Calculations on a 2D form of orthorhombic NdTe3 (#63) (1 layer) with rVV10 (remark: doubtful) yield a cleavage energy of 0.43 J/m2.

With rVV10, we obtain for a sheet of PuBr3 (Cmcm) (2 layers) a cleavage energy of 0.32 J/m2.

With r²SCAN+D3(BJ), we obtain for a sheet of PoSbBr (P3m1) (4 layers) a cleavage energy of 0.64 J/m2.

With r²SCAN+D3(BJ), we obtain for a sheet of V2Se (P4/nmm) (2 layers) a cleavage energy of 0.77 J/m2.

Calculations on a 2D form of rhombohedral GeSb2Se4 (#160) (1 layer) with r²SCAN+rVV10 yield a cleavage energy of 0.34 J/m2.

With vdW-DF3-opt2, we obtain for a sheet of Sb2S2Te (R3m) (1 layer) a cleavage energy of 0.39 J/m2.

Calculations on a 2D form of rhombohedral Hf2TaSe6 (#148) (3 layers) with rVV10 yield a cleavage energy of 0.45 J/m2.

Calculations on a 2D form of 4H-AgI (2 layers) with PET-OMat-S+D3(BJ) (machine-learned potential) yield a cleavage energy of 0.28 J/m2.